{"formula": "N on O's site in amorphous In-Ga-Zn oxide (In:Ga:Zn = 1:4:1)", "case": "at an O site originally bonded to Ga at 1.87 Å, Ga at 2.10 Å, In at 2.18 Å", "xc": "DD-PBE0", "remark": "a learned potential made the glass; not checked against measurements, and a related check on crystals missed; a single hole may be bound too weakly; one site in one model", "E_CBM - E(+/0) [eV]": 2.03, "E_CBM - E(0/-) [eV]": 0.76, "E(+/0) - E_VBM [eV]": 1.98, "E(0/-) - E_VBM [eV]": 3.26}
{"formula": "hydrogen interstitial defect in a-In-Zn-O, In/Zn = 5/1", "case": "174-atom sample no. 4", "xc": "HSE06 hybrid DFT", "remark": "a learned potential made the glass; not checked against measurements; the RPA puts such levels lower in energy", "E_CBM − ε(+1/-1) for the lowest-energy site at each q (hydride only at q = -1) [eV]": -1.42}